First-principles data

As measured, MoPbO4 (I41/a) has a C33 of 95.2 GPa (single crystal, 293 K), a C44 of 26.4 GPa (wulfenite, single crystal, 298 K) and a C66 of 33.7 GPa (single crystal). At the r2SCAN+rVV10 level, wulfenite (MoPbO4) (I41/a, No. 88) shows an elastic constant C33 of 104 GPa, an elastic constant C44 of 28.5 GPa and an elastic constant C66 of 43.9 GPa.